Calculated properties

crystal, case, functional, remark, net number of Ir atoms deposited per unit area per cycle at 300 °C [atoms/nm²], net number of Ir atoms deposited per unit area per cycle at 400 °C [atoms/nm²]
thermal ALD of Ir on Ir(211) using CpIr(C2H4)2 and NH3, "doses: 10 Pa for 2 s then 100 Pa for 10 s, with 5 s purges", a mean-field microkinetic model on rev-vdW-DF2 (worse than guessing on published processes), "this model missed its lab check; every site acts as a step edge in the model; the precursor already loosens a ligand as it lands; the model has no sink for the precursor's carbon, so any that stays limits growth; self-limited growth", 3.6, 3.3